Ba₄PbZr₅O₁₅ [Cmmm] by MACE-MPA-0 (machine-learned potential) -> ΔHf -3.2 eV/atom
TiSiO₄ [C2] by r2SCAN+rVV10 -> ΔHf -3.1 eV/atom
Sb6C5Se5 [Cm] by PBEsol -> ΔHf 0.7 eV/atom
LiCoMn₂O₆ [C2/m] by PBE+U -> ΔHf -1.8 eV/atom
Cs₂TiF₆ [P3̄m1] by PBE (remark: doubtful: it includes the strain energy of another functional's geometry) -> ΔHf -3.3 eV/atom
InCuNiSn [F4̄3m] by LDA (remark: doubtful: it includes the strain energy of another functional's geometry) -> ΔHf 0.4 eV/atom
super-Cmcm InSb by r2SCAN+D3(BJ) (remark: doubtful: it includes the strain energy of another functional's geometry) -> ΔHf -0.1 eV/atom; vs measured: InSb (F-43m): formation enthalpy = -7.44 kcal/mol (298 K)
Nb₂S₃Se, two-dimensional (2D) nanosheet by PBE -> ΔHf -1.0 eV/atom